First-principles data

Task: estimate the hybrid DFT (HSE06) result for InSbSe [Pm].
Answer: calculated lowest direct bandgap 1.66 eV and calculated SOC-corrected band gap 1.30 eV

Q: What does r2SCAN+rVV10 give for orthorhombic Cs2CuNbSe4 [Fddd]?
A: The calculated lowest direct bandgap is 2.24 eV.

Q: What does hybrid DFT (HSE06) give for AgMgGaSe3 [I-42d]?
A: The calculated lowest direct bandgap is 2.01 eV and the calculated SOC-corrected band gap is 1.95 eV.

Task: estimate the hybrid DFT (HSE06) result for orthorhombic MgO3Sn2 [Pnma].
Answer: calculated lowest direct bandgap 2.03 eV

Task: estimate the hybrid DFT (HSE06) result for tetragonal Bi2O2Se [I4/mmm].
Answer: calculated lowest direct bandgap 2.14 eV

Q: What does hybrid DFT (HSE06) give for tetragonal Ag2AlInTe4 [I-4]?
A: The calculated lowest direct bandgap is 1.52 eV.

Q: What does hybrid DFT (HSE06) give for Pb2AuI7 [P-1]?
A: The calculated lowest direct bandgap is 1.52 eV.

Task: estimate the hybrid DFT (HSE06) result for triclinic CCaO3 [P-1].
Answer: calculated lowest direct bandgap 7.04 eV